DFT results

When the reaction Si-H* + butanal → Si-(butanal·H)* on Si(100)-(2×1) with two H per dimer, one on each dimer atom (1.18 nm² cell, gas at 10 Pa) is calculated with transition-state theory on optB88-vdW//r2SCAN+rVV10 (remark: r2SCAN+rVV10 missed its lab check on sticking probabilities), the Arrhenius activation energy of the reaction from the adsorbed state (250 °C) is 1.13 eV, the log10 of the rate constant of the reaction from the adsorbed state in s⁻¹ (250 °C) is 0.7, the log10 of the reverse rate constant in s⁻¹ (250 °C) is -9.5 and the log10 of the reaction probability per collision (250 °C) is -12.2.
When CH3CH(CH3)NCCH2 on Ni/Si-terminated NiSi(111) is calculated with detailed balance with unit sticking on RPBE//rev-vdW-DF2 (remark: the same calculation in rev-vdW-DF2 missed its lab check on binding energies), the log10 of the desorption rate constant in s⁻¹ (200 °C) is 6.7, the log10 of the desorption rate constant in s⁻¹ (300 °C) is 8.9 and the log10 of the desorption rate constant in s⁻¹ (400 °C) is 10.5.
We ran LAK on r2SCAN geometries on an In atom (bonded to 6 O; to 5 O without the defect; 2.57 Å from the defect) at an O vacancy holding two H (charge +2; as one H on metal and a hydroxyl; the missing O was bonded to 2 Ga and 1 Zn; nearest metals Ga at 1.9 Å, Ga at 1.9 Å, Zn at 2.6 Å, In at 3.6 Å and Ga at 3.8 Å) in a-InGaZnO4 at a low density of 5.24 g/cm³ (remark: such values missed their lab check, which had only other elements; a learned potential made the glass; the sign means little, as η is near 1) and found that its quadrupole coupling C_Q of ¹¹⁵In is 298 MHz.
When Mo(110)-supported Mo6 cluster (lowest form found, unreacted with the surface) is calculated with GGA-PBEsol (remark: the same calculation in r2SCAN+rVV10 missed its lab check), the binding energy per atom against isolated adatoms (positive if bound) is 0.55 eV, the energy to detach one atom as an isolated adatom is 1.01 eV, the energy per atom relative to the bulk metal is 0.65 eV, the binding energy per atom against free atoms (positive if bound) is 6.47 eV, the energy to split into adsorbed clusters of 4 and 2 atoms is 0.96 eV and the energy to split into adsorbed clusters of 3 and 3 atoms is 1.39 eV.
When tBuSH adsorbed on bare Cu(111) (coverage 1.14 per nm², intact) is calculated with r2SCAN+rVV10 (remark: this method missed its lab check), the adsorption energy (negative if bound) is -1.02 eV.
When an O atom (neighbours Zn at 1.88 Å (which has 4 O), Zn at 1.91 Å (4 O), In at 2.07 Å (5 O); 3.73 Å from the defect) at an O vacancy (charge 0; the missing O was bonded to 3 In; nearest metals In at 2.0 Å, Zn at 2.2 Å, In at 2.4 Å, In at 2.5 Å and In at 2.9 Å) in amorphous In-Ga-Zn oxide (In:Ga:Zn = 5:1:3) (1 eV broadening, energy scale calibrated to ZnO's measured peak) is calculated with LAK with a full core hole on r2SCAN geometries (remark: not checked against measurements; a learned potential made the glass; the structure isn't a minimum in HSE06; it may ionize in a larger cell), the peak cross-section of the O K-edge absorption (1st of 3 peaks) is 0.97 Mb, the peak cross-section of the O K-edge absorption (2nd of 3 peaks) is 0.58 Mb and the peak cross-section of the O K-edge absorption (3rd of 3 peaks) is 0.35 Mb.
We ran DFT-LDA on wurtzite AlN co-doped with Mg (8.33% of cation sites) and Si (8.33% of cation sites) ((0001) film at 0% biaxial strain, one quasi-random Al40Mg4Si4N48 cell) (remark: not checked against measurements) and found that its longitudinal sound speed along c at open circuit is 10.73 km/s.
We ran B3LYP-D4/C-PCM with no outer waters on [Ru(CH3N5)(OH)(H2O)4]2+ in water (octahedral, doublet, ligand bound by 1 ring N, protonated at ring N; ligand, in any protonation state: 5-aminotetrazolate) and found that its O-H bond length of the most positive H is 0.974 Å, its zero-point energy is 478.7 kJ/mol and its coordination number of Ru is 6.
We ran r2SCAN+rVV10 on the reaction MoO2Br* + H2 → MoHOBr(OH)* on amorphous Si3N4 (4.3 NH2 and 4.3 NH per nm²) with MoO2Br2 chemisorbed at a surface N-H site as N-MoO2Br* after loss of HBr (1.16 nm² cell) (remark: one patch of a glass that a learned potential made; the precursor's own reaction is doubtful; the slab has a lower form) and found that its Bader charge of the reacting Mo atom at the transition state is 2.46 e and its Bader charge of the reacting O atom at the transition state is -0.94 e.
We ran rev-vdW-DF2 on r2SCAN+rVV10 geometries on free-standing defect-free H-phase MoS2 monolayer with one Na adatom, at 2% biaxial tensile strain (remark: not checked against measurements) and found that its barrier to pass through the sheet from where it lands is 6.77 eV.
When a Ru vacancy in a stack of amorphous SiO2 between Ru(0001) electrodes with 1.1 more O per nm² (in the electrode's outer plane at interface 1, at a site bonded to 1 O + 9 Ru, 10.5×10¹³ per cm²) is calculated with r²SCAN (remark: one site in one model), the shortest distance across the vacancy, O-Ru is 2.07 Å.
We ran scalar-relativistic CCSD(T) on an isolated pair of neutral Na and Ti atoms (lowest electronic state found, classical scattering by the repulsive part of the potential, by centre-of-mass energy) (remark: not checked against measurements; less sure, as one determinant describes the pair poorly) and found that its momentum-transfer cross section (at 100 eV) is 2.90 Å², its momentum-transfer cross section (at 300 eV) is 1.49 Å², its momentum-transfer cross section (at 1000 eV) is 0.690 Å² and its momentum-transfer cross section (at 3000 eV) is 0.299 Å².